At the r²SCAN level, Al2InSe2S2 (No. 8) (remark: doubtful: the cell and its end members may not have kept one structure) shows an energy relative to the composition-weighted average of In3Se2S2 and Al3Se2S2 in their C2/m forms of 38.78 meV/atom.